crystal	space group	functional	result
KZr2Se4	Cmcm, No. 63	r2SCAN+rVV10, harmonic	lowest zone-centre optical mode frequency calculated with r2SCAN (negative if imaginary) 37 cm⁻¹; r2SCAN maximum zone-center phonon frequency without the nonanalytic correction 244 cm⁻¹; r2SCAN frequency of the softest cell-doubling mode (imaginary shown as negative) 25 cm⁻¹; largest-magnitude imaginary frequency in the r2SCAN phonon spectrum (shown as negative, 0 if none) 0 cm⁻¹; r²SCAN maximum phonon frequency ω_max 244 cm⁻¹; phonon DOS centroid (r2SCAN) 140 cm⁻¹
NaCd11Zn11BO24	P1	B3LYP	theoretical energy band gap 2.04 eV